HSE predicts that ScAlO3 (space group R3c) has a computed direct band gap of 6.737 eV.
HSE06@PBE predicts that monoclinic NbLaSn2O6 (space group C2/m) has a computed direct band gap of 3.093 eV.